Calculated properties

We ran r²SCAN+rVV10 on YbEr$_{2}$Se$_{4}$ in Pnma, #62 and found that its mean Bader charge (Er) is 1.88 e, its mean Bader charge (Yb) is 1.55 e and its mean Bader charge (Se) is -1.33 e.
When NdRbSeS in R3m, #160 is calculated with r²SCAN+rVV10, the distance to the next valence band is 0.00 eV.
When La$_{4}$BaSb$_{5}$ in Immm, #71 is calculated with r²SCAN+rVV10, the band centre from the Fermi level (filled shells, Sb 5s) is -7.95 eV, the electrons per atom (filled shells, Sb 5p) is 4.0 and the band centre from the Fermi level (filled shells, Sb 5p) is -1.12 eV.
When W$_{2}$O$_{11}$P$_{2}$ in P2$_{1}$/m, #11 is calculated with r2SCAN, the distance to the next valence band is 0.00 eV.
We ran r2SCAN on In$_{3}$Au$_{8}$ in C2/m, #12 and found that its interband ε2 (3 eV) is 7.1 and its interband ε2 (5 eV) is 4.4.
When AgMg$_{2}$Y in Cmcm, #63 is calculated with r2SCAN, the states at the Fermi level per eV per atom of its element (Y 4d) is 1.29 and the states at the Fermi level per eV per atom of its element (Ag 4d) is 0.030.
We ran r²SCAN+rVV10 on In3SnSe6 in P21/m and found that its electrons per atom (filled shells, In 5s) is 1.0, its band centre from the Fermi level (filled shells, In 5s) is -5.86 eV, its electrons per atom (filled shells, In 5p) is 1.6, its electrons per atom (filled shells, Sn 5s) is 1.6, its band centre from the Fermi level (filled shells, Sn 5s) is -6.31 eV and its electrons per atom (filled shells, Sn 5p) is 1.9.
We ran r²SCAN+rVV10 shifted to the HSE06 gap on C$_{11}$H$_{9}$F$_{2}$NO$_{3}$ in P2$_{1}$, #4 and found that its refractive index at 589 nm (at 37° from a) is 1.62, its refractive index at 589 nm (along b) is 1.72 and its refractive index at 589 nm (at 27° from c) is 1.74.